Computed values

rVV10 run on Re2C (P63/mmc) finished: formation energy = 0.02 eV per atom
DFT-PBE run on gamma-AgI finished: formation energy = -0.27 eV per atom; vs lab value: formation enthalpy -14.91 kcal/mol (zinc blende (γ))
revPBE run on LaOs2 (P63/mmc) finished: formation energy = -0.04 eV per atom
revPBE run on H4B2O4 (P2_1/c, #14) (remark: it relaxed far from the starting structure) finished: formation energy = -1.29 eV per atom; vs lab value: H4B2O4 (phase not stated): formation enthalpy -335.6 kcal/mol (single crystal, 298 K, reaction calorimetry)
r²SCAN-L run on rock-salt AgF (Fm-3m, #225) finished: formation energy = -1.10 eV per atom; vs lab value: formation enthalpy -204.6 kJ/mol (rock salt (B1), 298.15 K)
r²SCAN+D3 run on AlNiY (P-62m, #189) finished: formation energy = -0.59 eV per atom
r²SCAN+rVV10, corrected for spin-orbit coupling run on ThOSe (P4/nmm) finished: formation energy = -3.27 eV per atom
revTPSS run on monoclinic CdSiO3 finished: formation energy = -2.15 eV per atom; vs lab value: formation enthalpy -1189 kJ/mol (monoclinic, 298 K)
r²SCAN, corrected for spin-orbit coupling run on SnZnSb2 (I-42d, #122) finished: formation energy = -0.11 eV per atom
DFT (LDA) run on half-Heusler SnPdHf finished: formation energy = -0.78 eV per atom
PBE+D3 run on Cs3Nb2AsSe11 (Cc) finished: formation energy = -0.74 eV per atom
DFT-r2SCAN run on In2BaO4 (P2_1/c, #14) finished: formation energy = -2.13 eV per atom